{"compound": "TaVPt2", "space_group": "P4/mmm, #123", "method": "DFT-PBEsol", "remark": "doubtful", "density of electronic states g(E) within roughly 0.4 eV on either side of the Fermi level [states/eV per atom]": 0.740}